Computed values

compound, space group, system, functional, remark, CBM effective mass [m_0], observed
willemite-II trisilicon tetranitride, -, "(001) biaxial strain, ε = +3%", DFT (PBEsol), doubtful, 0.57, "Si3N4 (amorphous): electron mass 0.5 m_e (film, approximate value)"
Al2Se3, R-3c, on the lattice of Al2S3, DFT (PBE), -, 0.35, -
trigonal ScAlN2, P3m1, -, DFT (PBE), doubtful, 0.30, -
cubic Rb2CuSbCl6, Fm-3m, -, DFT (PBEsol), -, 0.36, -
triclinic ScGaGeSiO7, P1, "(001) biaxial strain, ε = -3%", DFT (PBEsol), -, 0.45, -
monoclinic Mo2S3Se, P2_1/m, "ε_[010] = +1.5%, uniaxial", optB88-vdW, doubtful, 0.84, -
cubic MgZnIn4O8, F-43m, -, DFT (PBEsol), -, 0.20, -
orthorhombic GeSi3, Pmm2, pressurized to 1 GPa, DFT-LDA, doubtful, 0.33, -
cubic Au4OS, P-43m, -, PBE+U, -, 0.45, -
tetragonal Mg2CdPbO4, P4mm, -, rev-vdW-DF2, doubtful: the gap is so narrow that the bands may be inverted, 0.29, -
Hf4CoIr3Sb4, P-43m, -3% uniaxial strain along [111], r2SCAN meta-GGA, -, 1.75, -
Mg4TeSSe2, Pm, -, AM05, -, 0.22, -